DFT results

* Ge(111), with one H on each top Ge atom, etch step (*Ge)3Ge(OH) + H2O(g) → (*Ge)2Ge(OH)2 + *GeH (H2O breaking the Ge-Ge back bond), 1.25 nm² cell: r2SCAN+rVV10 Ge-O distance at the transition state (a bond that the reaction forms) 1.89 Å, Ge-H distance at the transition state (a bond that the reaction forms) 1.72 Å, O-H distance at the transition state (a bond that the reaction breaks) 1.26 Å, Ge-Ge distance at the transition state (a bond that the reaction breaks) 3.40 Å, lower bound on the transition state's imaginary frequency 824 cm-1